Simulation summary

rhombohedral La2MgIrO6 in R-3 | DFT (r2SCAN) | ρλ product along the least favorable axis 202 ×10⁻¹⁶ Ω m² | degree of transport spin polarisation -100 %
orthorhombic MgCuSi in Imm2 | DFT (r2SCAN) | ρλ product along the least favorable axis 18.2 ×10⁻¹⁶ Ω m²
orthorhombic ErAlGe in Cmcm | DFT (r2SCAN) | ρλ product along the least favorable axis 28.8 ×10⁻¹⁶ Ω m²
hexagonal NbRuGa in P63/mmc | DFT (r2SCAN) | ρλ product along the least favorable axis 10.6 ×10⁻¹⁶ Ω m²
orthorhombic La5Au2C2 in Pbam | DFT (r2SCAN) | ρλ product along the least favorable axis 42.1 ×10⁻¹⁶ Ω m² | degree of transport spin polarisation 1 %
hexagonal GdPo in P-6m2 | r2SCAN+rVV10 | ρλ product along the least favorable axis 132 ×10⁻¹⁶ Ω m² | degree of transport spin polarisation 23 %
CaZnGe in P63/mmc | DFT (r2SCAN) | ρλ product along the least favorable axis 43.0 ×10⁻¹⁶ Ω m²
Cu3Au3Ga2 in R32 | DFT (r2SCAN) | ρλ product along the least favorable axis 12.8 ×10⁻¹⁶ Ω m²
tetragonal Fe3Co2 in I4/mmm | DFT (r2SCAN) | ρλ product along the least favorable axis 11.9 ×10⁻¹⁶ Ω m² | degree of transport spin polarisation 78 %
monoclinic TiTaNb2C4 in P2/m | DFT (r2SCAN) | ρλ product along the least favorable axis 9.49 ×10⁻¹⁶ Ω m²
Y3Ir2PtIn2Sn in Amm2 | DFT (r2SCAN) | ρλ product along the least favorable axis 25.7 ×10⁻¹⁶ Ω m²
orthorhombic Pd2Ag5Ga in Pbam | DFT (r2SCAN) | ρλ product along the least favorable axis 19.5 ×10⁻¹⁶ Ω m²